DFT results

Q: What does r2SCAN+rVV10 shifted to the HSE06 gap give for C<sub>27</sub>H<sub>26</sub>O<sub>5</sub>S in #1?
A: The refractive index n (λ → ∞) is 1.74, the high-frequency dielectric constant is 3.03, the index of refraction n for 589 nm light is 1.78, the birefringence in the long-wavelength limit is 0.135, the optical anisotropy Δn (589 nm) is 0.152 and the constringence is 28.

Q: What does r²SCAN give for intermetallic Ba<sub>5</sub>Au<sub>2</sub>Zn in #140?
A: The number of electrons outside the atoms per formula unit is 0.02.

Task: estimate the r2SCAN+rVV10 result for C17H21NO in P-1.
Answer: electron effective mass m* 2.80 m₀

Q: What does r²SCAN give for B2 HfPt?
A: The number of electrons in occupied 5d states per Hf atom is 2.9, the occupied Hf 5d band center relative to the Fermi level is -3.39 eV, the number of electrons in occupied 5d states per Pt atom is 8.9 and the occupied Pt 5d band center relative to the Fermi level is -4.20 eV.